Computed values

Within r2SCAN+rVV10, Ba2Ag3AuSb4 in No. 115 is found to have a mean Bader basin volume V_Bader of Ba of 27.5 Å3, a mean Bader basin volume V_Bader of Ag of 22.3 Å3, a mean Bader basin volume V_Bader of Au of 26.0 Å3 and a mean Bader basin volume V_Bader of Sb of 29.7 Å3.
Within r2SCAN+rVV10, C5H14AsNO4 in No. 4 is found to have a mean Bader basin volume V_Bader of C of 8.2 Å3, a mean Bader basin volume V_Bader of H of 5.3 Å3, a mean Bader basin volume V_Bader of As of 8.1 Å3, a mean Bader basin volume V_Bader of O of 17.8 Å3 and a mean Bader basin volume V_Bader of N of 11.0 Å3.
Within r2SCAN+rVV10, C7H7NS5 in No. 14 is found to have a mean Bader basin volume V_Bader of C of 10.0 Å3, a mean Bader basin volume V_Bader of H of 6.1 Å3, a mean Bader basin volume V_Bader of N of 23.6 Å3 and a mean Bader basin volume V_Bader of S of 25.7 Å3.
Ni9Al2As in No. 123 was studied in r²SCAN, where its mean Bader basin volume V_Bader of Ni equals 12.0 Å3, its mean Bader basin volume V_Bader of Al equals 5.0 Å3 and its mean Bader basin volume V_Bader of As equals 13.8 Å3.
Within r²SCAN, LaZn9In2 in R-3m is found to have a mean Bader basin volume V_Bader of La of 22.3 Å3, a mean Bader basin volume V_Bader of Zn of 16.1 Å3 and a mean Bader basin volume V_Bader of In of 22.6 Å3.
Within r²SCAN, Hf2Mn2In in No. 65 is found to have a mean Bader basin volume V_Bader of Hf of 17.4 Å3, a mean Bader basin volume V_Bader of Mn of 17.3 Å3 and a mean Bader basin volume V_Bader of In of 25.4 Å3.
Within r2SCAN+rVV10, AuF in No. 11 is found to have a mean Bader basin volume V_Bader of Au of 17.8 Å3 and a mean Bader basin volume V_Bader of F of 11.4 Å3.
Ni4RuZn5 in No. 47 was studied in r²SCAN, where its mean Bader basin volume V_Bader of Ni equals 12.0 Å3, its mean Bader basin volume V_Bader of Ru equals 16.1 Å3 and its mean Bader basin volume V_Bader of Zn equals 11.1 Å3.
Within r²SCAN, Zr2VCo2 in No. 71 is found to have a mean Bader basin volume V_Bader of Zr of 14.9 Å3, a mean Bader basin volume V_Bader of V of 13.4 Å3 and a mean Bader basin volume V_Bader of Co of 17.8 Å3.
Within r²SCAN, Ca2Ag6In in No. 164 is found to have a mean Bader basin volume V_Bader of Ca of 15.0 Å3, a mean Bader basin volume V_Bader of Ag of 23.3 Å3 and a mean Bader basin volume V_Bader of In of 25.4 Å3.
Within r²SCAN, YIrGa6 in No. 123 is found to have a mean Bader basin volume V_Bader of Y of 17.3 Å3, a mean Bader basin volume V_Bader of Ir of 22.9 Å3 and a mean Bader basin volume V_Bader of Ga of 17.6 Å3.
Ba2MgBr6 in No. 14 was studied in r2SCAN+rVV10, where its mean Bader basin volume V_Bader of Ba equals 26.9 Å3, its mean Bader basin volume V_Bader of Mg equals 5.9 Å3 and its mean Bader basin volume V_Bader of Br equals 38.0 Å3.
Within r2SCAN+rVV10, C13H19Cl2NO in P-1 is found to have a mean Bader basin volume V_Bader of C of 9.5 Å3, a mean Bader basin volume V_Bader of H of 6.1 Å3, a mean Bader basin volume V_Bader of O of 18.2 Å3, a mean Bader basin volume V_Bader of N of 9.5 Å3 and a mean Bader basin volume V_Bader of Cl of 31.5 Å3.
Ra2Cu(OH)6 in No. 14 was studied in r2SCAN+U, where its mean Bader basin volume V_Bader of Ra equals 27.1 Å3, its mean Bader basin volume V_Bader of Cu equals 11.2 Å3, its mean Bader basin volume V_Bader of O equals 15.8 Å3 and its mean Bader basin volume V_Bader of H equals 2.2 Å3.
Pd5SnSi in No. 123 was studied in r²SCAN, where its mean Bader basin volume V_Bader of Pd equals 16.7 Å3, its mean Bader basin volume V_Bader of Sn equals 15.8 Å3 and its mean Bader basin volume V_Bader of Si equals 10.1 Å3.
Sc4CNS2 in No. 164 was studied in r²SCAN, where its mean Bader basin volume V_Bader of Sc equals 9.8 Å3, its mean Bader basin volume V_Bader of C equals 17.8 Å3, its mean Bader basin volume V_Bader of N equals 15.8 Å3 and its mean Bader basin volume V_Bader of S equals 23.1 Å3.
SmMoO4Br in No. 2 was studied in r²SCAN, where its mean Bader basin volume V_Bader of Sm equals 15.7 Å3, its mean Bader basin volume V_Bader of Mo equals 10.9 Å3, its mean Bader basin volume V_Bader of O equals 16.3 Å3 and its mean Bader basin volume V_Bader of Br equals 36.7 Å3.
Within r²SCAN, Cs2PbCdF6 in No. 225 is found to have a mean Bader basin volume V_Bader of Cs of 34.7 Å3, a mean Bader basin volume V_Bader of Pb of 20.5 Å3, a mean Bader basin volume V_Bader of Cd of 14.0 Å3 and a mean Bader basin volume V_Bader of F of 16.2 Å3.
WFe14Si in No. 65 was studied in r²SCAN, where its mean Bader basin volume V_Bader of W equals 14.9 Å3, its mean Bader basin volume V_Bader of Fe equals 11.5 Å3 and its mean Bader basin volume V_Bader of Si equals 13.8 Å3.
Within r2SCAN+rVV10, Ba6Pt2P in No. 12 is found to have a mean Bader basin volume V_Bader of Ba of 47.4 Å3, a mean Bader basin volume V_Bader of Pt of 44.7 Å3 and a mean Bader basin volume V_Bader of P of 43.4 Å3.
NiIr5 in No. 65 was studied in r²SCAN, where its mean Bader basin volume V_Bader of Ni equals 9.6 Å3 and its mean Bader basin volume V_Bader of Ir equals 14.6 Å3.
Ba2Cu2Te2S in No. 12 was studied in r2SCAN+rVV10, where its mean Bader basin volume V_Bader of Ba equals 27.2 Å3, its mean Bader basin volume V_Bader of Cu equals 15.1 Å3, its mean Bader basin volume V_Bader of Te equals 39.6 Å3 and its mean Bader basin volume V_Bader of S equals 26.6 Å3.
Within r²SCAN, KGd(SO4)2 in No. 2 is found to have a mean Bader basin volume V_Bader of K of 19.6 Å3, a mean Bader basin volume V_Bader of Gd of 14.2 Å3, a mean Bader basin volume V_Bader of S of 3.4 Å3 and a mean Bader basin volume V_Bader of O of 15.2 Å3.
Ca2AuIn in No. 123 was studied in r²SCAN, where its mean Bader basin volume V_Bader of Ca equals 14.7 Å3, its mean Bader basin volume V_Bader of Au equals 34.7 Å3 and its mean Bader basin volume V_Bader of In equals 39.5 Å3.